Calculated properties

We ran DFT-PBEsol on face-centered cubic Cu and found that its near-Fermi-level density of states (DOS, window half-width ≈ 0.2 eV) is 0.298 states/eV per atom and its mean Fermi velocity ⟨v_F⟩ is 10.93 10⁵ m/s.

Experiment gives MnNi3 (Pm-3m) an ordered moment of 3.15 μB (for Mn, atomically ordered alloy, approximate value). When Cu3Au-type MnNi3 is calculated with TPSS, the near-Fermi-level density of states (DOS, window half-width ≈ 0.2 eV) is 0.840 states/eV per atom, the spin polarization around the Fermi energy is 1.44 % and the maximum site-projected spin moment is 3.270 μ_B.

We ran DFT-PBEsol on PtPb4C4Sn (P3m1) and found that its near-Fermi-level density of states (DOS, window half-width ≈ 0.2 eV) is 0.433 states/eV per atom.

We ran WC on TiZr2NbSi4 (Pmmm) (+2.4% biaxial strain in the (001) plane) and found that its near-Fermi-level density of states (DOS, window half-width ≈ 0.2 eV) is 0.534 states/eV per atom.

When Al (Fm-3m) (at 16 GPa) is calculated with revTPSS, the near-Fermi-level density of states (DOS, window half-width ≈ 0.2 eV) is 0.339 states/eV per atom and the mean Fermi velocity ⟨v_F⟩ is 14.76 10⁵ m/s.

We ran DFT-PBEsol on BaCoNiAs2 (I-4m2) and found that its near-Fermi-level density of states (DOS, window half-width ≈ 0.2 eV) is 0.965 states/eV per atom and its spin polarization around the Fermi energy is -15.94 %.

We ran DFT-PBE on TaV2N3 (P-6m2) (in the TaNb2N3 lattice) (remark: doubtful) and found that its near-Fermi-level density of states (DOS, window half-width ≈ 0.2 eV) is 0.133 states/eV per atom.

When Si3C2Sn (I-4m2) (at 10 GPa) is calculated with DFT-PBE, the near-Fermi-level density of states (DOS, window half-width ≈ 0.2 eV) is 0.274 states/eV per atom.

We ran RPBE on Zr2HfCN2 (I4/mmm) (in the Ti2HfCN2 lattice) and found that its near-Fermi-level density of states (DOS, window half-width ≈ 0.2 eV) is 0.234 states/eV per atom.

When MoRhAl (Pmmm) is calculated with DFT-r2SCAN, the near-Fermi-level density of states (DOS, window half-width ≈ 0.2 eV) is 1.010 states/eV per atom and the mean Fermi velocity ⟨v_F⟩ is 4.034 10⁵ m/s.

When TaAl3 (I4/mmm) is calculated with DFT-PBEsol, the near-Fermi-level density of states (DOS, window half-width ≈ 0.2 eV) is 0.394 states/eV per atom.

When ScMn2Sb2 (P-3m1) is calculated with DFT-PBEsol, the near-Fermi-level density of states (DOS, window half-width ≈ 0.2 eV) is 0.784 states/eV per atom and the maximum site-projected spin moment is 3.252 μ_B.

We ran DFT-PBEsol on NiPdGeSi (Pm) (+2% isotropic strain within the (100) plane) and found that its near-Fermi-level density of states (DOS, window half-width ≈ 0.2 eV) is 0.290 states/eV per atom, its E_strained − E_unstrained is 7.964 meV atom⁻¹ and its mean in-plane stress (negative in compression) is 4.322 GPa.

We ran optB88-vdW on HfSnS2Te2 (P3m1) and found that its near-Fermi-level density of states (DOS, window half-width ≈ 0.2 eV) is 0.268 states/eV per atom.

When Sn7C (Cm) is calculated with LAK, the near-Fermi-level density of states (DOS, window half-width ≈ 0.2 eV) is 0.237 states/eV per atom.

We ran rev-vdW-DF2 on ZnCu3S4 (P4mm) (on the lattice of CdCu3S4) and found that its near-Fermi-level density of states (DOS, window half-width ≈ 0.2 eV) is 0.371 states/eV per atom.